Q: What does revPBE give for NbWMo3 (space group Fmm2) (-1% biaxial strain in the (001) plane) (remark: doubtful)?
A: The energy relative to the unstrained cell is 4.152 meV/atom.

Q: What does PBEsol give for CaCu5-type Co₅La ((0001) plane strained biaxially by +2%, remaining dimensions unchanged) (remark: doubtful)?
A: The energy relative to the unstrained cell is 10.64 meV/atom.

Q: What does optB88-vdW give for Sc₃GaO₆ (space group R3) (under biaxial strain of +0.5% in the (0001) plane)?
A: The energy relative to the unstrained cell is 0.737 meV/atom and the mean in-plane stress, positive in tension is 1.826 GPa.

Q: What does PBE give for L12 Pt₃Ni (under biaxial strain of -1.2% in the (110) plane) (remark: doubtful)?
A: The energy relative to the unstrained cell is 5.098 meV/atom and the mean in-plane stress, positive in tension is -4.223 GPa.

Q: What does PBE+D3(BJ) give for tetragonal SiS2 (space group I-42d) (-0.75% biaxial strain in the (001) plane)?
A: The energy relative to the unstrained cell is 0.177 meV/atom and the mean in-plane stress, positive in tension is -0.182 GPa.

Q: What does LDA give for zinc-blende aluminum arsenide (space group F-43m) ((001) plane strained biaxially by -4.5%, remaining dimensions unchanged)?
A: The energy relative to the unstrained cell is 51.60 meV/atom and the mean in-plane stress, positive in tension is -8.950 GPa.

Q: What does r²SCAN give for Nb₂TiZrN₄ (space group R3m) (under biaxial strain of +2% in the (0001) plane) (remark: doubtful)?
A: The energy relative to the unstrained cell is 11.88 meV/atom.

Task: estimate the rev-vdW-DF2 result for a sheet of copper tungsten sulfide (in-plane strain: +2%, biaxial).
Answer: energy relative to the unstrained cell 6.141 meV/atom and mean in-plane stress, positive in tension 1.116 N/m

Task: estimate the PBEsol result for Tl₂Te₅ (space group I4/m) (under biaxial strain of +0.8% in the (110) plane).
Answer: energy relative to the unstrained cell 0.495 meV/atom and mean in-plane stress, positive in tension 0.362 GPa

Task: estimate the PET-OMAD-S (machine-learned potential) result for HfCaO₂F₂ (space group R3m) (-2.4% [11-20] uniaxial strain, lateral dimensions fixed).
Answer: energy relative to the unstrained cell 5.205 meV/atom and uniaxial stress, positive in tension -5.987 GPa

Task: estimate the SevenNet-0 (machine-learned potential) result for AlGa₂InO₆ (space group R3) (under biaxial strain of +3% in the (0001) plane).
Answer: energy relative to the unstrained cell 21.99 meV/atom and mean in-plane stress, positive in tension 10.95 GPa

Q: What does PET-OMat-S (machine-learned potential) give for MnP-type FeP (space group Pnma) (-1% biaxial strain in the (001) plane)?
A: The energy relative to the unstrained cell is 2.820 meV/atom and the mean in-plane stress, positive in tension is -4.021 GPa.

Q: What does LDA give for ZnHgSTe (space group Pmm2) (+3% shear strain between [100] and [001])?
A: The energy relative to the unstrained cell is 2.126 meV/atom and the shear stress is 0.896 GPa.

Task: estimate the rSCAN result for Fe₃LaSi₂ (space group P6/mmm) (under biaxial strain of +1.2% in the (0001) plane) (remark: doubtful).
Answer: energy relative to the unstrained cell 2.511 meV/atom

Task: estimate the PBEsol result for AlPtRhFe (space group Pmmm) (+3% [010] uniaxial strain, lateral dimensions fixed) (remark: doubtful).
Answer: energy relative to the unstrained cell 10.64 meV/atom

Q: What does PBE give for MoZrN₂ (space group R-3m) (under biaxial strain of -1.5% in the (10-10) plane) (remark: doubtful)?
A: The energy relative to the unstrained cell is 6.058 meV/atom.

Task: estimate the SevenNet-l3i5 (machine-learned potential) result for RhPt (space group R-3m) (-4.5% biaxial strain in the (10-10) plane).
Answer: energy relative to the unstrained cell 75.55 meV/atom and mean in-plane stress, positive in tension -18.35 GPa

Task: estimate the PET-OMat-S (machine-learned potential) result for Zn₂AsBr (space group R3m) (+1.5% [0001]/[1-100] shear strain) (remark: doubtful: it relaxed to a cell whose proportions differ from the given one's by over 8%).
Answer: energy relative to the unstrained cell 0.731 meV/atom and shear stress 0.006 GPa

Q: What does optB88-vdW give for Mn6AuGaC2 (space group P4/mmm) (-0.5% biaxial strain in the (100) plane) (remark: doubtful: it includes the strain energy of another functional's geometry)?
A: The energy relative to the unstrained cell is 0.627 meV/atom.

Q: What does SevenNet-0 (machine-learned potential) give for a sheet of carbon (in-plane strain: +1.2%, biaxial)?
A: The energy relative to the unstrained cell is 8.987 meV/atom and the mean in-plane stress, positive in tension is 4.451 N/m.

Q: What does rev-vdW-DF2 give for phosphorus tribromide (space group P6₃) (under biaxial strain of +1% in the (0001) plane)?
A: The energy relative to the unstrained cell is 0.059 meV/atom and the mean in-plane stress, positive in tension is 0.110 GPa.

Task: estimate the PBEsol result for zincospiroffite (Zn₂Te₃O₈) (under biaxial strain of +1% in the (001) plane).
Answer: energy relative to the unstrained cell 0.787 meV/atom and mean in-plane stress, positive in tension 1.038 GPa

Task: estimate the r²SCAN result for a sheet of WSeTe (in-plane strain: +4.8%, biaxial).
Answer: energy relative to the unstrained cell 58.37 meV/atom and mean in-plane stress, positive in tension 5.274 N/m

Q: What does r²SCAN give for sodium niobate (space group R3m) (under biaxial strain of +0.75% in the (0001) plane)?
A: The energy relative to the unstrained cell is 1.224 meV/atom and the mean in-plane stress, positive in tension is 2.081 GPa.